Computed values

PBE0-D3(BJ) run on gas-phase reaction AlHF2 → AlHF + F finished: Al-F distance to the leaving ligand in the reactant = 1.639 Å, total Wiberg-Mayer bond order to the leaving ligand = 0.66, relaxed force constant of the bond that breaks = 479 N/m, Bader charge on the leaving ligand in the reactant = -0.87 e, electronic dissociation energy to unrelaxed fragments = 642 kJ/mol